Simulation summary

compound & case & functional & remark & ¹⁷O C_Q [MHz] \\
\hline
underdense amorphous InGaZnO$_4$ of density 5.53 g/cm³ & O atom (bonded to 1 Ga and 3 Zn at 1.93 to 2.01 Å), quenched sample no. 5, free of defects & LAK on r2SCAN geometries & such values missed their lab check; a learned potential made the glass & 2.06 \\